DFT results

| Compound | System | Theory | Ground-state q_Bader(Hf) [e] |
|---|---|---|---|
| bare (-111) surface of monoclinic HfO2 | surface Hf atom (bonded to 6 O, and to Co of the adsorbate; 1.1 Å below the adsorbate-free surface's top heavy atom) beside intact adsorbed CoCp(CO)2, adsorbed at an areal density of 0.76/nm² | r²SCAN on r²SCAN+rVV10 geometries | 2.61 |